WC gives aluminum telluride (space group I41md, No. 109) (remark: doubtful: it includes the strain energy of another functional's geometry) an energy of formation of -0.38 eV/atom. When Al2Te3 (phase not stated) is measured, the formation enthalpy is -0.6608 eV/atom (298 K). PBEsol+DMFT predicts that Y4PdPtAl2 (space group Pmm2, No. 25) ((1+1) SL) has a largest lasting moment of a d shell in the paramagnet of 0.020 μB, a largest instantaneous moment of a d shell of 0.746 μB and a mass enhancement of the quasiparticles of 1.001.